At the HSE06-D3//r²SCAN+rVV10 level, SiH₂I₂ on hydroxylated wz-ZnO(101̄0) (3.0 terminal OH, 3.0 bridging OH, 3.0 H₂O per nm²) (coverage 0.75 per nm², reacted: split into SiOH3I (with OH from the surface, unbound) and I (on Zn), 1 I-Si bond opened) (remark: not checked against measurements; other products may be lower) shows a reactive adsorption energy from the gas (negative if exothermic) of -2.25 eV.
According to rev-vdW-DF2//r²SCAN+rVV10, SiF₃/α-cristobalite SiO₂(101), single-silanol density 4.9 nm⁻² (coverage 0.61 per nm², reacted: its Si on 1 O, H came loose from the slab, and in the surface 2 O-H bonds opened and 1 O-H bond formed) (remark: the same calculation in r2SCAN+rVV10 missed its lab check; other products may be lower) has a reactive adsorption energy from the gas (negative if exothermic) of -0.73 eV.
According to rev-vdW-DF2//r²SCAN+rVV10, acetic acid adsorbed on hydroxylated monoclinic HfO2(001), with 7.6 bridging OH per nm² (coverage 0.95 per nm², reacted: split into C2H3O2 (on Hf) and H (on O), 1 O-H bond opened) (remark: not checked against measurements; other products may be lower) has a reactive adsorption energy from the gas (negative if exothermic) of -1.47 eV.
According to vdW-DF2, MeSO3H adsorbed on W(110), with half a layer of O in threefold hollows (2×1) (coverage 0.88 per nm², reacted: split into CH4SO2 (on W) and O (on W), 1 S-O bond opened) (remark: not checked against measurements; other products may be lower) has a reactive adsorption energy from the gas (negative if exothermic) of -2.70 eV.
According to ωB97M-V//r²SCAN+rVV10, SF₄ adsorbed on hydroxylated anatase TiO₂(001) with 4.7 × 10¹⁴ terminal OH per cm² (coverage 0.78 per nm², reacted: split into SF2 (on O) and 2 × F (on Ti), 2 S-F bonds opened) (remark: not checked against measurements; the real surface's reconstruction is left out; other products may be lower) has a reactive adsorption energy from the gas (negative if exothermic) of -2.65 eV.
According to rev-vdW-DF2//r²SCAN+rVV10, HF on clean α-Al₂O₃(11̄02) (coverage 0.82 per nm², reacted: split into F (on Al) and H (on O), 1 F-H bond opened) (remark: not checked against measurements) has a reactive adsorption energy from the gas (negative if exothermic) of -2.09 eV.
According to rev-vdW-DF2, HexSH adsorbed on bare Mo(110) (coverage 0.89 per nm², reacted: split into C6H13S (on Mo) and H (on Mo), 1 S-H bond opened) (remark: the same calculation in r2SCAN+rVV10 missed its lab check; other products may be lower) has a reactive adsorption energy from the gas (negative if exothermic) of -3.68 eV.
According to rev-vdW-DF2//r²SCAN+rVV10, acetic acid adsorbed on Si(100)-(2×1), with one F on each dimer atom (coverage 0.85 per nm², reacted: 1 of its O on 1 Si, 1 of its C on 1 Si, inserted into a surface bond, and in the surface 1 Si-Si bond opened) (remark: not checked against measurements; other products may be lower) has a reactive adsorption energy from the gas (negative if exothermic) of -1.24 eV.
According to HSE06-D3//r²SCAN+rVV10, SiMe3(NMe2) adsorbed on bare α-MoO3(010) (coverage 0.77 per nm², reacted: split into SiC4H12N (on O) and CH3O (with O from the surface, unbound), 1 Si-C bond opened) (remark: not checked against measurements; other products may be lower) has a reactive adsorption energy from the gas (negative if exothermic) of -1.22 eV.
According to rev-vdW-DF2, trisilylamine adsorbed on bare RuAl(110) (coverage 1.00 per nm², reacted: split into Si3NH4 (on Al and Ru) and 5 × H (on Ru), 5 Si-H bonds opened) (remark: the same calculation in r2SCAN+rVV10 missed its lab check) has a reactive adsorption energy from the gas (negative if exothermic) of -6.36 eV.
According to vdW-DF2, H₂O adsorbate on the clean (0001) surface of titanium (coverage 0.84 per nm², reacted: split into O (on Ti) and 2 × H (on Ti), 2 O-H bonds opened) (remark: the same calculation in r2SCAN+rVV10 missed its lab check; other products may be lower) has a reactive adsorption energy from the gas (negative if exothermic) of -5.72 eV.
According to r²SCAN+rVV10, Mo(CO)₆ adsorbed on an amorphous Si₃N₄ surface carrying 4.3 NH₂ and 4.3 NH groups per nm² (coverage 0.86 per nm², reacted: MoC6H2NO6 (with NH2 from the surface, on Si)) (remark: not checked against measurements; one small patch, and a learned potential made the glass; the surface is metastable, as it has a lower form; other products may be lower) has a reactive adsorption energy from the gas (negative if exothermic) of -0.61 eV.
At the r²SCAN+rVV10 level, adsorption of HfBr₄ on Ta-terminated θ-TaN(0001) (bare) (coverage 1.12 per nm², reacted: split into HfBr2 (on Ta) and 2 × Br (on Ta), 2 Br-Hf bonds opened) (remark: this method missed its lab check; the surface is metastable, as it has a lower form; other products may be lower) shows a reactive adsorption energy from the gas (negative if exothermic) of -5.14 eV.
According to HSE06-D3//r²SCAN+rVV10, H2S adsorbed on bare monoclinic ZrO2(001) (coverage 0.93 per nm², reacted: split into SH (on Zr) and H (on O), 1 S-H bond opened) (remark: not checked against measurements; the surface is metastable, as it has a lower form; other products may be lower) has a reactive adsorption energy from the gas (negative if exothermic) of -2.74 eV.
At the ωB97M-V//r²SCAN+rVV10 level, GaEt3 adsorbed on Si0.5Ge0.5(100)-(2×1), with one Cl on each dimer atom (coverage 0.82 per nm², reacted: split into GaC4H10Cl (with Cl from the surface, on Cl) and C2H5 (on Ge), 1 Ga-C bond opened) (remark: not checked against measurements; one random arrangement of the alloy; other products may be lower) shows a reactive adsorption energy from the gas (negative if exothermic) of -1.76 eV.
At the vdW-DF2 level, GaBr3 adsorbed on bare Cu(111) (coverage 1.14 per nm², reacted: split into GaBr (on Cu) and 2 × Br (on Cu), 2 Br-Ga bonds opened) (remark: the same calculation in r2SCAN+rVV10 missed its lab check; counts from the monomer, though the vapour can be largely dimers; other products may be lower) shows a reactive adsorption energy from the gas (negative if exothermic) of -1.62 eV.
According to vdW-DF2, PCl₃ adsorbate on the clean (111) surface of iridium (coverage 0.98 per nm², reacted: split into PCl (on Ir) and 2 × Cl (on Ir), 2 P-Cl bonds opened) (remark: the same calculation in r2SCAN+rVV10 missed its lab check; other products may be lower) has a reactive adsorption energy from the gas (negative if exothermic) of -2.51 eV.
According to r²SCAN+rVV10, O₂ on the clean Ti-terminated TiN(111) surface (coverage 1.08 per nm², reacted: split into 2 × O (on Ti), 1 O-O bond opened) (remark: this method missed its lab check; the slab's magnetism is unchecked; the slab's magnetism is probably much exaggerated) has a reactive adsorption energy from the gas (negative if exothermic) of -11.58 eV.
At the rev-vdW-DF2 level, SiH3Cl adsorbed on bare NiAl(110) (coverage 1.08 per nm², reacted: split into SiH3 (on Ni) and Cl (on Al and Ni), 1 Si-Cl bond opened) (remark: the same calculation in r2SCAN+rVV10 missed its lab check; other products may be lower) shows a reactive adsorption energy from the gas (negative if exothermic) of -1.19 eV.
According to rev-vdW-DF2, SOCl₂ on clean C54-TiSi₂(001) (coverage 0.64 per nm², reacted: split into S (on Si and Ti), O (on Si and Ti) and 2 × Cl (on Ti), 1 S-O and 2 S-Cl bonds opened) (remark: not checked against measurements; the thin slab distorts; the surface is metastable, as it has a lower form) has a reactive adsorption energy from the gas (negative if exothermic) of -9.48 eV.
According to r²SCAN+rVV10, PCl₃ on clean CoSi₂(111) with a Si-Co-Si trilayer termination (coverage 0.91 per nm², reacted: split into P (on Co and Si), 2 × Cl (on Si) and Cl (on Co and Si), 3 P-Cl bonds opened) (remark: not checked against measurements; other products may be lower) has a reactive adsorption energy from the gas (negative if exothermic) of -3.79 eV.
According to r²SCAN+rVV10, CF₂ on an initially clean (111) surface of Cu₂O (coverage 0.81 per nm², reacted: split into CF (on Cu and O) and F (on Cu), 1 C-F bond opened) (remark: not checked against measurements; other products may be lower) has a reactive adsorption energy from the gas (negative if exothermic) of -3.14 eV.
At the HSE06-D3//r²SCAN+rVV10 level, H₂(ads) on bare β-phase Ga₂O₃(010) (coverage 0.73 per nm², reacted: split into H (on Ga) and H (on O), 1 H-H bond opened) (remark: the surface is metastable, as it has a lower form; other products may be lower) shows a reactive adsorption energy from the gas (negative if exothermic) of -1.10 eV.
At the HSE06-D3//r²SCAN+rVV10 level, SiCl₄ on an initially clean (110) surface of GaAs (coverage 0.74 per nm², reacted: split into SiCl3 (on As) and Cl (on Ga), 1 Si-Cl bond opened) (remark: the same calculation in r2SCAN+rVV10 missed its lab check; other products may be lower) shows a reactive adsorption energy from the gas (negative if exothermic) of -1.60 eV.
According to r²SCAN+rVV10, SiCl₄ adsorbate on the clean (111) surface of aluminum (coverage 0.91 per nm², reacted: split into SiCl3 (on Al) and Cl (on Al), 1 Si-Cl bond opened) (remark: this method missed its lab check; other products may be lower) has a reactive adsorption energy from the gas (negative if exothermic) of -1.00 eV.
At the vdW-DF2 level, PhSH adsorbed on bare Ru(0001) (coverage 0.99 per nm², reacted: split into C6H5S (on Ru) and H (on Ru), 1 S-H bond opened) (remark: the same calculation in r2SCAN+rVV10 missed its lab check; other products may be lower) shows a reactive adsorption energy from the gas (negative if exothermic) of -2.18 eV.